Calculated properties

Q: What does r2SCAN meta-GGA give for rhombohedral InRu2NiSc4 [R-3m]?
A: The mean Sc Bader volume is 10.8 Å3, the mean Ni Bader volume is 19.8 Å3, the mean Ru Bader volume is 26.4 Å3 and the mean In Bader volume is 24.0 Å3.